We ran r²SCAN on La4FeIn [Immm] and found that its formation energy from the elements is -0.18 eV/atom.